Calculated properties

PET-MAD-S 1.6 (machine-learned potential) run on La4Ga2N (space group I4/mmm, no. 139) finished: formation enthalpy = -0.8 eV atom⁻¹
DFT-r2SCAN run on ZrGa2In (space group P4/mmm, no. 123) finished: formation enthalpy = -0.4 eV atom⁻¹
DFT-PBEsol run on BaNi3 (space group R-3m), -1% uniaxial strain along [0001] finished: theoretical E_gap = 0.0 eV
TM run on Y2SiSe (space group P4/mmm, no. 123) finished: formation enthalpy = -1.4 eV atom⁻¹